Q: What does DFT-LDA give for Sb2Te3 (C2/c)?
A: The density of states within about 0.2 eV of the Fermi level is 0.368 states/eV per atom.